Calculated properties

HSE12 run on (1 0 0) InRh₂La₂ surface (No. 127), 3.8-Å-thick slab (remark: doubtful) finished: WF = 2.31 eV
WC run on Cu₆La₂Sr, (10-10) film, approximately 13 Å in thickness, {11-20}-oriented in the parent hexagonal frame, lithium in place of the outermost copper (remark: doubtful) finished: WF = 2.71 eV
HISS run on (1 1 0) Ru₄VZr₅ surface (No. 123), 4.6-Å-thick slab (remark: not the ground state; doubtful) finished: WF = 3.80 eV
DFT-HSE06 run on Nb₃Ti₇, (100) film, about 13 Å thick, orientation given in the ordered crystal's axes, with zirconium in place of the outermost titanium finished: WF = 3.45 eV
DFT (LDA) run on (101̄0) Cu₂IrMg₃ surface (No. 164), 11.4-Å-thick slab finished: WF = 4.01 eV
DFT-PBEsol run on (0 1 0) VMg₅O₆ surface (No. 12), 13.4-Å-thick slab finished: WF = 3.53 eV
DFT-HSE06 run on (0 0 1) AlLaGe₂ surface (No. 63), 11.8-Å-thick slab finished: WF = 3.55 eV
DFT (LDA) run on (0 1 0) In₂Sc₃Se₆ surface (No. 12), 11.5-Å-thick slab finished: WF = 5.10 eV
DFT-HSE06 run on BiSbSeTe₂, neutral antimony vacancy (site 3 of 3) in a sheet, 30-atom host supercell (remark: doubtful: the cell, or its vacuum, may be too small for this result) finished: WF = 5.57 eV
r²SCAN+SOC run on (0 0 1) Ga₂InPd₈ surface (No. 71), 6.1-Å-thick slab finished: WF = 4.91 eV
DFT-PBEsol run on (0 1 0) Rh₂BaSi₂ surface (No. 14), 10.0-Å-thick slab finished: WF = 3.51 eV
rev-vdW-DF2 run on (0 0 1) PtTa surface (No. 51), 5.0-Å-thick slab finished: WF = 4.49 eV